{"compound": "hexagonal Ru", "space_group": "P6₃/mmc", "system": "decohesion at a (0001) layer of copper atoms substituting for ruthenium, Cu coverage of the plane 15.79 atoms nm⁻² or 1 per primitive 1×1 cell, no net cell charge, cleavage through a 2.13 Å interlayer gap", "method": "r²SCAN", "remark": "this method missed its lab check", "change in relaxed ideal work of fracture per Cu atom (energy at the new surface minus that in the bulk, negative if embrittling) [eV]": -0.70, "relative change in relaxed work of separation with respect to the pure crystal [%]": -31.6}